Calculated properties

| formula | space group | functional | mh* (harmonic average over directions) [m₀] |
|---|---|---|---|
| AlAuCl4 | C2/m | GLLB-SC | 2.712 |